compound & symmetry & case & theory & theoretical E$_{gap}$ [eV] \\
\hline
Na$_2$CuAlP$_2$ & P$\bar{4}$m2, #115 & - & r2SCAN+rVV10 & 1.1 \\
Li$_2$BaP$_2$O$_7$ & Cmm2, #35 & - & DD-r2SCANH with spin-orbit coupling & 8.8 \\
FeAlO$_2$(OH)$_2$ & Fdd2, #43 & - & r2SCAN+U & 2.6 \\
BeAlAsTe & Pca2$_1$, #29 & - & HSE06 hybrid DFT & 2.5 \\
Zr$_5$Cr$_5$P$_5$H$_3$ & Pmmn, #59 & - & r2SCAN meta-GGA & 0.0 \\
TaHS2 & P63/mmc & - & r2SCAN+D3 & 2.2 \\
zinc fluoborate (Zn(BF$_4$)$_2$) & P$\bar{3}$, #147 & - & HSE06 hybrid DFT & 9.1 \\
strontium carbonate (SrCO$_3$) & Ama2, #40 & - & DFT (PBE) & 4.5 \\
NiMnSe$_2$ & P$\bar{3}$m1, #164 & - & HSE06 hybrid DFT & 1.3 \\
Ba$_3$Hf$_2$SnO$_9$ & P$\bar{3}$m1, #164 & - & an optimally tuned hybrid with spin-orbit coupling & 6.6 \\
TaTc$_2$Si & Cmcm, #63 & - & r2SCAN meta-GGA & 0.0 \\
RbCdAs & P$\bar{6}$m2, #187 & - & HSE06 with spin-orbit coupling & 0.3 \\
BaZn(CO3)2 & P21/m & - & r2SCANh & 5.5 \\
cobaltous chromate (CoCrO$_4$) & I$\bar{4}$, #82 & - & r2SCAN meta-GGA & 0.8 \\
Cs2HgSnPo4 & P4/nbm & - & r2SCAN+rVV10 & 0.4 \\
BiGaO$_3$ & P4mm, #99 & spin-restricted & r2SCAN meta-GGA & 2.3 \\
Li2Mg4GeAs2 & Imm2 & - & HSE06 hybrid DFT & 1.1 \\
ScMoO4(IO3) & P-1 & - & r2SCAN+D4 & 3.9 \\
barium hexachloroplatinate(IV) (BaPtCl$_6$) & R$\bar{3}$, #148 & - & HSE06 hybrid DFT & 3.1 \\
enargite-type copper(I) tetrathiophosphate & - & - & r2SCAN meta-GGA & 1.4 \\
BaZn$_5$P$_4$ & R3m, #160 & - & HSE06 hybrid DFT & 0.3 \\
BaMg$_3$Se$_4$ & I$\bar{4}$2m, #121 & - & HSEsol & 2.5 \\
Cs$_2$PtPo$_2$ & Immm, #71 & - & HSE06 hybrid DFT & 1.3 \\
Tl2BrCl & Pmn21 & - & G0W0 with spin-orbit coupling & 3.7 \\